Computed values

With r2SCAN+rVV10, we obtain for a 3-atom Al cluster on Si(111), with one H on each top Si atom (unreacted with the surface) (remark: this method missed its lab check; rests on an intact structure that is metastable against reacting with the surface; the flat form may be barely stable, or a saddle; the flat form isn't level) an energy of the heaped or upright form less the flat-lying form of -0.13 eV.
With r2SCAN+rVV10, we obtain for Ti ad-cluster of 4 atoms on a freestanding MoS2 sheet one layer thick, lacking one in 16 of its top S atoms (unreacted adsorbed state) (remark: this method missed its lab check; rests on an intact structure that is metastable against reacting with the surface; the flat form isn't level) an energy of the heaped or upright form less the flat-lying form of 0.98 eV.
Calculations on a 6-atom W cluster on bare TiN(111), ending in Ti (unreacted with the surface) with RPBE (remark: the same calculation in r2SCAN+rVV10 missed its lab check; a larger cell may hold a lower, longer shape; the slab's magnetism may be an artefact) yield an energy of the heaped or upright form less the flat-lying form of 0.89 eV.
With rev-vdW-DF2, we obtain for copper cluster (4 atoms) on SiO2 (α-cristobalite, (101) surface, 4.9 NH2 per nm²) (unreacted adsorbed state) (remark: the same calculation in r2SCAN+rVV10 missed its lab check; may include a change of the surface itself; the surface is metastable, as it has a lower form; the flat form isn't level) an energy of the heaped or upright form less the flat-lying form of 0.02 eV.
With r2SCAN+rVV10, we obtain for 6-atom Ir cluster on the Cu(111) surface (unreacted adsorbed state) (remark: this method missed its lab check; a larger cell may hold a lower, longer shape) an energy of the heaped or upright form less the flat-lying form of 1.62 eV.
With HSE06+D3(BJ)//r2SCAN+rVV10, we obtain for a 4-atom In cluster on bare α-Al2O3(0001) (unreacted with the surface) (remark: the same calculation in r2SCAN+rVV10 missed its lab check; the flat form isn't level) an energy of the heaped or upright form less the flat-lying form of 0.55 eV.
With RPBE, we obtain for a 5-atom Cu cluster on bare θ-TaN(0001), ending in Ta (unreacted with the surface) (remark: the same calculation in r2SCAN+rVV10 missed its lab check; a larger cell may hold a lower, longer shape) an energy of the heaped or upright form less the flat-lying form of 1.15 eV.